Relaxed structures from a DFT study of vanadium (V, which isn't a vacancy) on Ge's site in Ge4SeS3 (P-1)

They can include metastable forms and reference structures, such as a clean host or a free molecule. Learned potentials proposed many of the starting structures, and made any amorphous part.

A periodic cell (Ge31S24Se8V, charge -2, atomic moments summing to 2.4 μB), relaxed in r2SCAN+rVV10:
64
Lattice="2.3529 -11.3034 -0.0003 -11.5463 -0.0593 -0.0006 -3.515 2.8268 -10.6645" pbc="T T T"
V -1.386 -7.035 -10.092
Ge -5.691 1.059 -9.45
Ge -6.779 -7.473 -9.422
Ge -10.351 -4.611 -9.425
Ge -4.473 -4.649 -9.352
Ge -13.702 -1.87 -9.378
Ge -7.997 -1.778 -9.426
Ge -11.376 0.953 -9.332
S -3.529 -7.877 -9.195
S -9.125 -7.923 -9.109
S -6.869 -5.037 -9.061
S -12.714 -4.828 -9.124
S -10.355 -2.181 -9.071
S -4.552 -2.226 -9.065
S -13.777 0.558 -9.113
S -8.094 0.622 -9.081
Se -0.597 -7.712 -7.553
S -9.75 -5.054 -7.064
S -5.123 0.649 -7.068
S -3.927 -5.061 -7.021
S -10.877 0.604 -6.952
Se -6.287 -7.846 -6.913
Se -7.473 -2.183 -6.931
Se -1.715 -2.088 -6.867
Ge -9.756 -7.464 -6.817
Ge -3.73 -7.48 -6.818
Ge -1.537 -4.666 -6.755
Ge -2.774 1.179 -6.826
Ge -7.387 -4.725 -6.71
Ge -10.742 -1.796 -6.696
Ge -4.955 -1.736 -6.712
Ge -8.494 0.95 -6.702
Ge -1.948 -6.757 -3.974
Ge -4.187 -9.471 -3.885
Ge -7.742 -6.836 -3.853
Se -10.962 -6.48 -3.852
Ge -11.131 -3.906 -3.924
Ge -5.298 -3.859 -3.929
Ge -8.877 -1.129 -3.905
Ge -3.01 -1.081 -3.886
Ge -9.979 -9.551 -3.85
S -1.777 -9.15 -3.702
Se -5.215 -6.395 -3.703
S -8.713 -3.542 -3.678
Se -6.354 -0.71 -3.737
S -2.916 -3.497 -3.626
Se -12.09 -0.719 -3.46
S -7.638 -9.232 -3.411
S -4.598 -9.204 -1.55
S -2.306 -6.367 -1.599
S 0.084 -3.753 -1.599
S -5.794 -3.528 -1.581
S -3.521 -0.645 -1.558
S 0.993 -9.015 -1.491
S -8.17 -6.296 -1.548
S -9.128 -0.811 -1.505
Ge -1.4 -9.51 -1.298
Ge 0.926 -6.481 -1.303
Ge -8.21 -3.876 -1.323
Ge -2.255 -3.939 -1.286
Ge -5.882 -1.098 -1.251
Ge -4.677 -6.863 -1.227
Ge -7.361 -9.885 -1.081
Ge -11.511 -0.842 -0.885

A periodic cell (Ge31S24Se8V, atomic moments summing to 2.5 μB), relaxed in r2SCAN+rVV10 with forces of up to 0.11 eV/Å left:
64
Lattice="2.3529 -11.3034 -0.0003 -11.5463 -0.0593 -0.0006 -3.515 2.8268 -10.6645" pbc="T T T"
V -1.313 -7.196 -10.055
Ge -6.776 -7.475 -9.391
Ge -10.341 -4.626 -9.405
Ge -13.737 -1.864 -9.383
Ge -8.008 -1.796 -9.404
Ge -5.704 1.069 -9.407
Ge -4.496 -4.631 -9.339
Ge -11.38 0.942 -9.313
S -3.526 -7.859 -9.186
S -12.705 -4.939 -9.192
S -9.119 -7.935 -9.085
S -6.881 -5.042 -9.061
S -10.373 -2.21 -9.08
S -4.589 -2.211 -9.064
S -13.78 0.543 -9.101
S -8.084 0.61 -9.076
Se -0.596 -7.75 -7.502
S -9.781 -5.054 -7.061
S -5.154 0.657 -7.061
S -3.941 -5.051 -7.013
S -10.89 0.583 -6.951
Se -6.296 -7.851 -6.903
Se -7.491 -2.189 -6.925
Se -1.724 -2.133 -6.896
Ge -9.755 -7.464 -6.801
Ge -3.745 -7.464 -6.807
Ge -1.553 -4.699 -6.799
Ge -2.793 1.147 -6.811
Ge -7.407 -4.731 -6.717
Ge -10.759 -1.825 -6.706
Ge -4.971 -1.737 -6.719
Ge -8.505 0.945 -6.702
Ge -5.318 -3.859 -3.971
Ge -8.804 -1.177 -4.035
Ge -4.202 -9.493 -3.911
Ge -7.717 -6.789 -3.916
Ge -1.977 -6.697 -3.903
Ge -11.109 -3.873 -3.92
Ge -3.073 -1.065 -3.943
Ge -9.906 -9.534 -3.848
Se -11 -6.403 -3.678
Se -5.201 -6.391 -3.713
S -8.72 -3.564 -3.65
Se -6.319 -0.719 -3.727
S -1.839 -9.093 -3.591
S -2.947 -3.47 -3.64
Se -12.108 -0.732 -3.614
S -7.555 -9.188 -3.512
S -8.083 -6.333 -1.557
S -5.783 -3.538 -1.596
S -9.166 -0.776 -1.633
S -3.495 -0.655 -1.58
S -4.733 -9.182 -1.509
S 1.097 -9.105 -1.455
S -2.359 -6.267 -1.543
S -0.034 -3.404 -1.51
Ge -8.172 -3.916 -1.276
Ge -2.458 -3.832 -1.261
Ge -7.046 -9.728 -1.204
Ge -1.325 -9.557 -1.202
Ge -10.458 -6.702 -1.151
Ge -4.748 -6.722 -1.2
Ge -11.5 -1.093 -1.17
Ge -5.853 -1.122 -1.225

A periodic cell (Ge31S24Se8V, charge +2, atomic moments summing to 1.1 μB), relaxed in r2SCAN+rVV10:
64
Lattice="2.3529 -11.3034 -0.0003 -11.5463 -0.0593 -0.0006 -3.515 2.8268 -10.6645" pbc="T T T"
Ge -6.915 -7.233 -9.758
Ge -2.399 -1.688 -9.61
Ge -4.494 -4.603 -9.468
Ge -8.017 -1.787 -9.444
Ge -11.594 1.087 -9.36
Ge -10.171 -4.69 -9.334
Ge -5.636 0.944 -9.328
S -3.041 -7.991 -9.11
S -9.61 -7.82 -9.058
S -12.433 -5.406 -9.083
S -6.878 -4.938 -9.133
S -10.373 -2.259 -9.099
S -4.66 -2.203 -9.11
S -8.055 0.627 -9.1
V -12.136 -7.849 -8.985
S -13.995 0.869 -8.994
Se -6.343 -7.775 -7.224
S -3.887 -5.075 -7.128
Se -1.76 -2.159 -7.126
S -10.988 0.639 -7.055
Ge -3.813 -7.466 -6.872
S -9.652 -5.051 -6.945
Se -7.5 -2.174 -6.941
S -5.178 0.559 -6.922
Ge -1.542 -4.693 -6.84
Ge -10.821 -1.775 -6.77
Ge -8.604 1.04 -6.776
Ge -9.556 -7.41 -6.676
Ge -7.282 -4.685 -6.697
Ge -5.004 -1.844 -6.692
Se -0.577 -7.809 -6.612
Ge -2.856 0.914 -6.596
Ge -7.704 -6.781 -3.964
Ge -5.308 -3.859 -4.008
Ge -8.84 -1.141 -4.026
Ge -3.076 -1.082 -3.988
Ge -9.959 -9.498 -3.921
Ge -4.152 -9.508 -3.923
Ge -11.09 -3.879 -3.94
Ge -1.958 -6.689 -3.837
Se -5.189 -6.389 -3.8
S -7.569 -9.166 -3.665
S -8.716 -3.539 -3.662
S -2.943 -3.471 -3.691
Se -12.137 -0.734 -3.745
Se -6.338 -0.731 -3.728
Se -10.982 -6.383 -3.599
S -1.811 -9.109 -3.516
S -9.251 -0.701 -1.653
S -8.056 -6.348 -1.594
S -5.788 -3.537 -1.629
S -0.043 -3.414 -1.559
S -3.475 -0.681 -1.622
S -4.694 -9.15 -1.55
S 1.129 -9.136 -1.532
S -2.34 -6.268 -1.512
Ge -7.074 -9.593 -1.331
Ge -4.741 -6.691 -1.262
Ge -8.17 -3.908 -1.314
Ge -2.453 -3.827 -1.29
Ge -11.618 -1.069 -1.287
Ge -5.861 -1.139 -1.261
Ge -1.218 -9.617 -1.23
Ge -10.39 -6.786 -1.165

A periodic cell (Ge31S24Se8V, charge +3), relaxed in r2SCAN+rVV10 with forces of up to 0.20 eV/Å left:
64
Lattice="2.3529 -11.3034 -0.0003 -11.5463 -0.0593 -0.0006 -3.515 2.8268 -10.6645" pbc="T T T"
Ge -1.105 -7.281 -9.48
Ge -6.751 -7.432 -9.352
Ge -8.061 -1.797 -9.417
Ge -2.212 -1.817 -9.402
Ge -11.362 1.008 -9.356
Ge -5.705 1.033 -9.412
Ge -4.508 -4.675 -9.302
Ge -10.297 -4.583 -9.32
S -3.409 -7.84 -9.152
S -13.781 0.572 -9.163
S -9.135 -7.853 -9.099
S -10.439 -2.177 -9.058
S -4.613 -2.241 -9.131
S -8.064 0.642 -9.095
S -12.713 -5.002 -9.022
S -6.895 -5.026 -8.998
Se -0.511 -7.809 -7.098
S -5.113 0.604 -7.126
S -9.795 -5.016 -6.998
S -4.005 -5.033 -6.963
S -10.903 0.625 -6.98
Se -6.301 -7.811 -6.883
Se -7.539 -2.134 -6.944
Se -1.773 -2.115 -6.859
Ge -3.791 -7.441 -6.754
Ge -5.02 -1.798 -6.775
Ge -2.727 0.959 -6.837
Ge -9.579 -7.418 -6.736
Ge -1.663 -4.636 -6.65
Ge -10.782 -1.775 -6.688
Ge -8.526 0.97 -6.723
Ge -7.423 -4.651 -6.631
S -1.763 -9.137 -4.097
Ge -1.861 -6.6 -4.139
Ge -4.207 -9.585 -4.009
Ge -11.104 -3.792 -4.002
Ge -3.038 -1.183 -3.982
Ge -8.981 -1.086 -4
Se -10.938 -6.331 -3.876
Ge -5.266 -3.94 -3.905
Se -6.445 -0.778 -3.856
Ge -9.978 -9.532 -3.841
Ge -7.677 -6.843 -3.842
S -8.744 -3.469 -3.693
Se -5.144 -6.47 -3.583
S -2.888 -3.538 -3.499
Se -12.207 -0.72 -3.507
S -7.66 -9.205 -3.315
V -1.681 -9.267 -1.926
S -2.103 -6.668 -1.685
S -3.771 -0.181 -1.68
S -4.034 -9.32 -1.601
S 0.604 -8.941 -1.604
S 0.058 -3.562 -1.55
S -5.829 -3.467 -1.59
S -8.182 -6.298 -1.549
S -9.248 -0.752 -1.53
Ge -6.05 -1.059 -1.367
Ge 0.952 -6.518 -1.343
Ge -8.228 -3.875 -1.322
Ge -4.467 -6.91 -1.155
Ge -2.237 -4.036 -1.139
Ge -7.036 -9.776 -0.951
Ge -0.029 -1.179 -0.991

A periodic cell (Ge31S24Se8V, charge +1, atomic moments summing to 1.8 μB), relaxed in r2SCAN+rVV10 with forces of up to 0.16 eV/Å left:
64
Lattice="2.3529 -11.3034 -0.0003 -11.5463 -0.0593 -0.0006 -3.515 2.8268 -10.6645" pbc="T T T"
Ge -12.558 -7.442 -9.507
Ge -6.855 -7.289 -9.528
Ge -4.671 -4.612 -9.474
Ge -13.744 -1.868 -9.465
Ge -8.043 -1.78 -9.468
Ge -5.714 0.992 -9.478
Ge -10.292 -4.63 -9.378
Ge -11.412 0.983 -9.415
S -3.444 -7.825 -9.259
S -9.158 -7.867 -9.177
S -4.605 -2.241 -9.164
S -12.673 -5.05 -9.073
S -7.013 -4.935 -9.074
S -10.405 -2.213 -9.1
S -13.809 0.564 -9.138
S -8.096 0.644 -9.115
S -4.039 -5.014 -7.179
Se -6.35 -7.773 -7.087
S -5.138 0.634 -7.114
Se -0.552 -7.812 -6.989
S -9.794 -5.054 -7.02
Se -7.53 -2.113 -6.961
Se -1.749 -2.143 -6.956
S -10.918 0.618 -7.045
Ge -9.587 -7.461 -6.768
Ge -3.874 -7.378 -6.817
Ge -5.015 -1.766 -6.77
Ge -2.759 0.97 -6.793
Ge -1.667 -4.666 -6.73
Ge -7.435 -4.634 -6.668
Ge -10.781 -1.79 -6.732
Ge -8.547 1 -6.749
Ge -7.762 -6.743 -3.963
Ge -11.12 -3.915 -3.968
Ge -5.362 -3.816 -3.989
Ge -8.849 -1.083 -3.959
Ge -9.995 -9.548 -3.869
Ge -3.089 -1.04 -3.869
Ge -3.96 -9.493 -3.808
Ge -1.891 -6.912 -3.78
Se -5.232 -6.352 -3.82
Se -12.115 -0.77 -3.754
S -7.615 -9.144 -3.686
Se -10.962 -6.452 -3.692
S -8.739 -3.503 -3.687
S -2.974 -3.462 -3.703
Se -6.316 -0.711 -3.699
S -1.73 -9.18 -2.922
S -4.737 -9.104 -1.573
S -8.081 -6.32 -1.589
S -5.818 -3.526 -1.61
S -0.047 -3.505 -1.61
S -9.252 -0.679 -1.6
S 1.233 -9.165 -1.466
S -2.402 -6.228 -1.539
S -3.432 -0.773 -1.46
Ge -7.086 -9.555 -1.318
Ge -4.799 -6.664 -1.313
Ge -8.216 -3.897 -1.329
Ge -2.467 -3.826 -1.342
Ge -11.608 -1.157 -1.261
Ge -10.431 -6.786 -1.198
Ge -5.84 -1.132 -1.203
V -0.944 -9.81 -0.769

A periodic cell (Ge31S24Se8V, charge -1, atomic moments summing to 1.9 μB), relaxed in r2SCAN+rVV10:
64
Lattice="2.3529 -11.3034 -0.0003 -11.5463 -0.0593 -0.0006 -3.515 2.8268 -10.6645" pbc="T T T"
Ge -6.653 -7.178 -9.622
Ge -4.704 -4.835 -9.565
Ge -12.47 -7.502 -9.462
Ge -2.304 -1.785 -9.464
Ge -10.262 -4.658 -9.368
Ge -8.026 -1.794 -9.439
Ge -5.633 0.899 -9.425
Ge -11.46 1.074 -9.426
S -3.339 -7.925 -9.224
S -4.654 -2.188 -9.161
S -9.221 -7.846 -9.146
S -12.645 -5.078 -9.093
S -7.052 -4.891 -9.103
S -10.403 -2.228 -9.105
S -13.849 0.594 -9.111
S -8.058 0.629 -9.123
S -4.037 -5.087 -7.256
Se -6.322 -7.766 -7.161
S -10.926 0.62 -7.064
S -9.793 -5.057 -7.003
Se -1.761 -2.152 -6.964
S -5.148 0.628 -7.04
Se -0.585 -7.812 -6.925
Se -7.532 -2.124 -6.938
Ge -9.594 -7.488 -6.792
Ge -3.829 -7.444 -6.845
Ge -1.679 -4.688 -6.773
Ge -10.79 -1.788 -6.752
Ge -4.985 -1.799 -6.81
Ge -8.555 1.017 -6.784
Ge -7.43 -4.65 -6.688
Ge -2.767 0.966 -6.748
Ge -7.756 -6.726 -3.956
Ge -11.141 -3.895 -3.964
Ge -5.365 -3.812 -3.981
Ge -10.013 -9.485 -3.859
Ge -8.867 -1.069 -3.944
Ge -3.142 -1.028 -3.861
Ge -3.935 -9.481 -3.815
Ge -1.899 -6.927 -3.794
Se -5.227 -6.347 -3.829
S -7.606 -9.118 -3.692
Se -10.963 -6.411 -3.678
S -8.759 -3.489 -3.666
S -2.989 -3.467 -3.691
Se -12.155 -0.721 -3.739
Se -6.353 -0.708 -3.691
S -1.711 -9.175 -3.006
S -4.727 -9.093 -1.578
S -8.071 -6.301 -1.582
S -2.406 -6.232 -1.552
S -5.827 -3.529 -1.605
S -0.069 -3.477 -1.606
S -9.278 -0.647 -1.596
S 1.262 -9.141 -1.468
S -3.448 -0.788 -1.476
Ge -7.087 -9.511 -1.316
Ge -4.791 -6.66 -1.319
Ge -8.209 -3.894 -1.304
Ge -2.489 -3.821 -1.325
Ge -11.644 -1.12 -1.276
Ge -10.436 -6.828 -1.176
Ge -5.801 -1.11 -1.195
V -0.95 -9.793 -0.617

A periodic cell (Ge31S24Se8V, charge -1, atomic moments summing to 3 μB), relaxed in r2SCAN+rVV10 with forces of up to 0.10 eV/Å left:
64
Lattice="2.3529 -11.3034 -0.0003 -11.5463 -0.0593 -0.0006 -3.515 2.8268 -10.6645" pbc="T T T"
Ge -6.809 -7.299 -9.616
Ge -12.498 -7.473 -9.474
Ge -4.657 -4.691 -9.467
Ge -13.763 -1.869 -9.461
Ge -5.696 0.966 -9.472
Ge -10.269 -4.667 -9.362
Ge -8.031 -1.793 -9.439
Ge -11.438 1.044 -9.415
S -3.386 -7.876 -9.227
S -4.613 -2.286 -9.168
S -9.231 -7.841 -9.135
S -12.665 -5.059 -9.085
S -7.016 -4.941 -9.076
S -10.399 -2.225 -9.101
S -13.829 0.575 -9.125
S -8.086 0.633 -9.113
S -4.03 -5.056 -7.163
Se -6.35 -7.773 -7.126
S -5.138 0.599 -7.094
S -9.813 -5.066 -6.996
Se -1.747 -2.169 -6.958
S -10.928 0.615 -7.048
Se -0.617 -7.823 -6.948
Se -7.524 -2.147 -6.937
Ge -3.849 -7.436 -6.822
Ge -4.996 -1.808 -6.778
Ge -8.556 1.021 -6.754
Ge -2.764 0.953 -6.763
Ge -9.616 -7.491 -6.746
Ge -7.438 -4.689 -6.666
Ge -1.642 -4.713 -6.738
Ge -10.779 -1.795 -6.738
Ge -7.738 -6.726 -3.984
Ge -11.138 -3.877 -3.968
Ge -5.346 -3.819 -3.991
Ge -9.988 -9.48 -3.891
Ge -8.874 -1.061 -3.942
Ge -3.14 -1.03 -3.855
Ge -3.95 -9.467 -3.82
Ge -1.907 -6.902 -3.821
Se -5.214 -6.347 -3.82
S -7.575 -9.121 -3.72
Se -10.959 -6.401 -3.717
S -8.75 -3.48 -3.667
S -2.97 -3.471 -3.684
Se -12.158 -0.718 -3.739
Se -6.361 -0.699 -3.705
S -1.71 -9.156 -3.057
S -4.724 -9.1 -1.565
S -8.068 -6.299 -1.593
S -5.824 -3.52 -1.607
S -0.063 -3.478 -1.601
S -9.28 -0.642 -1.589
S 1.279 -9.122 -1.511
S -2.382 -6.248 -1.55
S -3.461 -0.774 -1.479
Ge -7.099 -9.503 -1.329
Ge -4.773 -6.669 -1.305
Ge -8.204 -3.89 -1.314
Ge -2.478 -3.838 -1.326
Ge -11.644 -1.119 -1.273
Ge -10.426 -6.806 -1.231
Ge -5.813 -1.114 -1.22
V -0.953 -9.745 -0.652

A periodic cell (Ge31S24Se8V, atomic moments summing to 2.5 μB), relaxed in r2SCAN+rVV10 with forces of up to 0.11 eV/Å left:
64
Lattice="2.3529 -11.3034 -0.0003 -11.5463 -0.0593 -0.0006 -3.515 2.8268 -10.6645" pbc="T T T"
Ge -12.555 -7.446 -9.54
Ge -6.831 -7.28 -9.529
Ge -4.663 -4.646 -9.471
Ge -13.751 -1.87 -9.469
Ge -8.045 -1.78 -9.458
Ge -5.7 0.964 -9.483
Ge -10.29 -4.633 -9.379
Ge -11.401 0.983 -9.422
S -9.128 -7.86 -9.17
S -3.408 -7.869 -9.236
S -4.61 -2.274 -9.164
S -12.669 -5.045 -9.084
S -10.412 -2.214 -9.093
S -13.801 0.567 -9.132
S -8.088 0.637 -9.105
S -7.015 -4.928 -9.044
S -4.018 -5.029 -7.168
Se -6.341 -7.781 -7.079
S -5.122 0.616 -7.104
Se -0.542 -7.83 -7.006
S -9.799 -5.05 -7.011
Se -1.75 -2.151 -6.954
Se -7.528 -2.113 -6.95
S -10.919 0.618 -7.043
Ge -9.586 -7.462 -6.766
Ge -3.851 -7.403 -6.838
Ge -5.002 -1.782 -6.767
Ge -2.742 0.955 -6.775
Ge -1.646 -4.679 -6.732
Ge -10.783 -1.788 -6.722
Ge -8.546 0.997 -6.741
Ge -7.444 -4.629 -6.645
Ge -7.75 -6.741 -3.96
Ge -11.14 -3.895 -3.966
Ge -5.351 -3.827 -3.981
Ge -10.012 -9.503 -3.859
Ge -8.871 -1.069 -3.946
Ge -3.134 -1.038 -3.863
Ge -3.953 -9.482 -3.835
Ge -1.903 -6.922 -3.811
Se -5.227 -6.357 -3.814
S -7.604 -9.132 -3.684
Se -10.963 -6.418 -3.698
S -8.756 -3.492 -3.679
S -2.978 -3.477 -3.686
Se -12.153 -0.734 -3.735
Se -6.352 -0.713 -3.708
S -1.726 -9.175 -3.052
S -4.73 -9.107 -1.587
S -8.081 -6.303 -1.592
S -2.393 -6.245 -1.554
S -5.829 -3.526 -1.608
S -0.057 -3.492 -1.609
S -9.271 -0.656 -1.595
S 1.242 -9.141 -1.47
S -3.454 -0.786 -1.48
Ge -7.087 -9.524 -1.324
Ge -4.775 -6.679 -1.315
Ge -8.213 -3.891 -1.331
Ge -2.478 -3.836 -1.332
Ge -11.632 -1.137 -1.276
Ge -10.435 -6.82 -1.219
Ge -5.808 -1.115 -1.231
V -1.001 -9.765 -0.656

A periodic cell (Ge31S24Se8V, charge +2, atomic moments summing to 1 μB), relaxed in r2SCAN+rVV10 with forces of up to 0.10 eV/Å left:
64
Lattice="2.3529 -11.3034 -0.0003 -11.5463 -0.0593 -0.0006 -3.515 2.8268 -10.6645" pbc="T T T"
Ge -12.565 -7.453 -9.503
Ge -6.855 -7.31 -9.521
Ge -4.637 -4.633 -9.46
Ge -13.748 -1.849 -9.476
Ge -8.038 -1.78 -9.461
Ge -5.731 0.98 -9.493
Ge -10.276 -4.634 -9.381
Ge -11.43 0.984 -9.416
S -3.458 -7.845 -9.285
S -9.165 -7.869 -9.176
S -12.65 -5.053 -9.075
S -6.985 -4.943 -9.066
S -4.581 -2.262 -9.143
S -10.38 -2.222 -9.071
S -13.812 0.563 -9.117
S -8.096 0.624 -9.103
S -4.017 -5.031 -7.174
Se -6.352 -7.789 -7.083
S -5.141 0.614 -7.121
Se -0.563 -7.821 -6.989
S -9.779 -5.063 -7.025
Se -1.725 -2.159 -6.984
Se -7.504 -2.14 -6.976
S -10.924 0.599 -7.045
Ge -9.592 -7.472 -6.766
Ge -3.869 -7.404 -6.836
Ge -5 -1.771 -6.751
Ge -2.779 0.966 -6.756
Ge -7.422 -4.657 -6.668
Ge -1.643 -4.68 -6.731
Ge -10.775 -1.795 -6.7
Ge -8.559 0.991 -6.724
Ge -7.731 -6.743 -3.996
Ge -11.133 -3.898 -3.985
Ge -5.345 -3.825 -4.014
Ge -8.884 -1.068 -3.957
Ge -9.978 -9.524 -3.86
Ge -3.12 -1.031 -3.857
Ge -3.966 -9.485 -3.817
Ge -1.873 -6.901 -3.816
Se -5.22 -6.344 -3.797
S -7.593 -9.135 -3.685
Se -10.953 -6.417 -3.687
S -8.766 -3.475 -3.655
S -2.98 -3.454 -3.671
Se -12.155 -0.743 -3.724
Se -6.362 -0.699 -3.689
S -1.711 -9.177 -3.002
S -4.723 -9.097 -1.567
S -8.074 -6.298 -1.612
S -5.85 -3.509 -1.642
S -0.076 -3.484 -1.622
S -9.291 -0.663 -1.604
S 1.225 -9.141 -1.466
S -2.379 -6.23 -1.55
S -3.485 -0.768 -1.472
Ge -7.088 -9.528 -1.313
Ge -4.763 -6.668 -1.296
Ge -8.211 -3.899 -1.319
Ge -2.463 -3.842 -1.325
Ge -11.631 -1.144 -1.253
Ge -10.407 -6.783 -1.203
Ge -5.859 -1.125 -1.213
V -0.97 -9.787 -0.79

A periodic cell (Ge71S54Se18V, charge +1, atomic moments summing to 1.7 μB), relaxed in r2SCAN+rVV10:
144
Lattice="6.8548 8.5378 -10.6638 6.9353 8.5062 10.6651 10.3842 -8.4173 -10.6642" pbc="T T T"
Se 17.802 0.817 -17.529
Ge 14.557 1.177 -17.357
Ge 18.834 4.75 -14.587
Ge 13.064 4.758 -14.63
Ge 14.415 -0.899 -14.422
Ge 16.51 1.698 -14.392
Se 13.2 2.238 -14.394
S 15.438 5.109 -14.33
S 21.207 5.142 -14.31
S 16.663 -0.584 -13.591
S 12.576 5.074 -12.261
S 11.467 -3.394 -12.211
S 13.652 -0.523 -12.174
S 10.291 2.25 -12.237
S 18.338 5.104 -12.236
S 15.995 2.37 -12.138
Ge 10.185 4.674 -11.961
Ge 15.924 4.78 -11.957
Ge 11.292 -0.965 -11.948
Ge 13.608 1.914 -11.9
Ge 12.519 7.491 -11.909
Ge 18.302 7.517 -11.897
Ge 15.066 -1.515 -9.482
Ge 10.481 -7.343 -9.369
Ge 12.826 -4.541 -9.354
Ge 9.299 -1.671 -9.413
Ge 11.597 1.161 -9.352
Ge 17.267 1.158 -9.435
Ge 8.125 3.984 -9.383
Ge 13.87 4.036 -9.407
Ge 19.702 4.024 -9.416
Ge 16.215 6.829 -9.361
Ge 10.444 6.79 -9.331
Ge 22.011 6.857 -9.329
S 12.767 -2.077 -9.138
S 17.305 3.528 -9.128
S 11.504 3.58 -9.065
S 19.619 6.443 -9.052
S 16.122 9.242 -9.065
S 21.891 9.279 -9.064
S 10.438 -4.917 -9.035
S 9.22 0.744 -9.036
S 14.925 0.844 -9.018
S 8.058 6.399 -9.025
S 13.826 6.449 -9.041
S 10.328 9.209 -9.045
Se 15.569 -2.022 -7.052
S 7.559 -4.949 -6.989
S 6.362 0.708 -6.99
S 12.121 0.731 -6.988
S 5.198 6.358 -6.96
S 10.963 6.384 -6.973
S 16.765 6.363 -7.014
Se 9.823 -2.073 -6.936
Se 8.604 3.593 -6.898
Se 14.367 3.643 -6.916
Se 20.149 3.647 -6.915
Se 13.19 9.287 -6.912
Se 18.973 9.289 -6.908
Ge 9.931 -4.6 -6.673
Ge 6.501 -1.698 -6.713
Ge 12.329 -1.671 -6.73
Ge 8.73 1.067 -6.667
Ge 5.344 3.956 -6.679
Ge 11.112 3.981 -6.695
Ge 16.892 3.962 -6.726
Ge 7.569 6.705 -6.666
Ge 13.33 6.761 -6.673
Ge 19.126 6.761 -6.687
Ge 9.934 9.617 -6.677
Ge 15.701 9.685 -6.706
Ge 14.469 1.128 -6.622
Ge 10.826 1.879 -3.961
Ge 15.422 7.57 -3.979
Ge 14.233 13.233 -3.954
Ge 8.448 -1.026 -3.949
Ge 14.201 -0.988 -3.926
Ge 5.038 1.877 -3.938
Ge 16.591 1.938 -3.947
Ge 13.051 4.66 -3.939
Ge 18.828 4.716 -3.904
Ge 11.838 10.326 -3.907
Ge 17.628 10.353 -3.94
Se 16.722 -0.597 -3.76
Ge 7.25 4.685 -3.781
Ge 9.582 7.553 -3.795
Se 5.181 -0.651 -3.736
Se 10.962 -0.645 -3.725
Se 9.762 5.032 -3.693
Se 15.563 5.045 -3.727
Se 14.354 10.706 -3.729
S 16.606 13.591 -3.653
S 7.4 2.263 -3.643
S 13.194 2.253 -3.649
S 18.96 2.301 -3.639
Se 4.031 4.992 -3.641
S 11.962 7.92 -3.627
S 17.783 7.945 -3.649
Se 8.609 10.637 -3.631
S 2.261 -0.645 -1.572
S 8.041 -0.618 -1.577
S 13.824 -0.58 -1.563
S 4.538 2.149 -1.565
S 10.328 2.199 -1.593
S 16.103 2.234 -1.583
S 12.647 5.068 -1.57
S 14.917 7.896 -1.622
S 13.746 13.554 -1.592
S 11.486 10.743 -1.535
S 6.897 4.933 -1.402
S 9.243 7.842 -1.412
Ge 2.146 1.769 -1.286
Ge 7.939 1.794 -1.289
Ge 13.716 1.839 -1.285
Ge 12.545 7.49 -1.283
Ge 11.362 13.166 -1.288
Ge 13.678 15.97 -1.263
Ge 4.507 4.545 -1.16
Ge 10.289 4.607 -1.219
Ge 16.038 4.654 -1.237
Ge 14.854 10.313 -1.247
Ge 9.138 10.27 -1.149
V 7.049 7.21 -0.7
Ge 10.542 6.841 1.191
Ge 5.844 1.089 1.261
Ge 11.647 1.135 1.272
Ge 8.181 3.867 1.253
Ge 13.982 3.964 1.326
Ge 12.823 9.65 1.315
S 8.105 6.36 1.442
S 5.8 3.513 1.608
S 11.592 3.556 1.611
S 13.867 6.393 1.587
S 10.434 9.239 1.605
S 12.688 12.062 1.619
S 7.527 9.163 3.525
S 8.704 3.553 3.627
S 2.952 3.489 3.678
Se 10.924 6.423 3.699
Ge 7.662 6.792 3.852
Ge 9.897 9.54 3.95
Ge 5.318 3.86 3.962
Ge 11.073 3.903 3.962
Ge 9.604 7.46 6.729
